DFT results

With r2SCAN+rVV10, we obtain for a ferroelectric o-phase (Pca21) Hf0.5Zr0.5O2 (001) layer between two grounded W (110) contacts (8 cation planes thick, ordered alloy, bcc W strained to fit the film, abrupt single-domain model, polarization counted from cubic fluorite, with V in place of all the outermost cations and 1/2 O added for each outermost cation at its top interface, polarized away from the top interface, planes counted from the interface that the polarization points away from) (remark: not checked against measurements) a density of states at the Fermi level in cation plane 1 of 2.4 per eV per cation, a density of states at the Fermi level in cation plane 2 of 0.082 per eV per cation, a density of states at the Fermi level in cation plane 3 of 0.0033 per eV per cation, a density of states at the Fermi level in cation plane 4 of 0.00025 per eV per cation, a density of states at the Fermi level in cation plane 5 of 6.4e-05 per eV per cation and a density of states at the Fermi level in cation plane 6 of 0.00058 per eV per cation.
Calculations on a shorted capacitor of wurtzite Al0.67Sc0.33N (0001) between Pt(111) electrodes (8 cation planes thick, ordered alloy with zigzag chains of the rarer cation, fcc Pt strained to fit the film, abrupt single-domain model, polarized from bottom to top, with one N vacancy in the outermost layer at the bottom interface, one per 55 Å², neutral cell, planes counted from the interface that the polarization points away from) with r2SCAN+rVV10 (remark: not checked against measurements) yield a density of states at the Fermi level in cation plane 1 of 0.023 per eV per cation, a density of states at the Fermi level in cation plane 2 of 0.0033 per eV per cation, a density of states at the Fermi level in cation plane 3 of 0.00038 per eV per cation, a density of states at the Fermi level in cation plane 4 of 9.2e-05 per eV per cation, a density of states at the Fermi level in cation plane 5 of 0.00035 per eV per cation and a density of states at the Fermi level in cation plane 6 of 0.00074 per eV per cation.
Calculations on a short-circuited Ir(111)/Hf0.5Zr0.5O2(111)/Ir(111) capacitor with the film in the ferroelectric Pca2_1 phase (6 cation planes thick, ordered alloy, fcc Ir strained to fit the film, abrupt single-domain model, polarization counted from cubic fluorite, with 1/2 O added for each outermost cation at its top interface, polarized toward the top interface, planes counted from the interface that the polarization points away from) with r2SCAN+rVV10 (remark: not checked against measurements) yield a density of states at the Fermi level in cation plane 1 of 0.046 per eV per cation, a density of states at the Fermi level in cation plane 2 of 0.0027 per eV per cation, a density of states at the Fermi level in cation plane 3 of 0.00015 per eV per cation, a density of states at the Fermi level in cation plane 4 of 8.9e-05 per eV per cation, a density of states at the Fermi level in cation plane 5 of 0.0018 per eV per cation and a density of states at the Fermi level in cation plane 6 of 0.035 per eV per cation.
Calculations on a shorted capacitor of wurtzite ZnO (0001) between Hf-ended HfN(111) electrodes (8 cation planes thick, rock-salt HfN strained to fit the film, single domain, planes counted from the interface that the polarization points away from) with r2SCAN+rVV10 (remark: not checked against measurements; an interface reacted) yield a density of states at the Fermi level in cation plane 1 of 0.23 per eV per cation, a density of states at the Fermi level in cation plane 2 of 0.013 per eV per cation, a density of states at the Fermi level in cation plane 3 of 0.0011 per eV per cation, a density of states at the Fermi level in cation plane 4 of 9.2e-05 per eV per cation, a density of states at the Fermi level in cation plane 5 of 0.00046 per eV per cation and a density of states at the Fermi level in cation plane 6 of 0.0065 per eV per cation.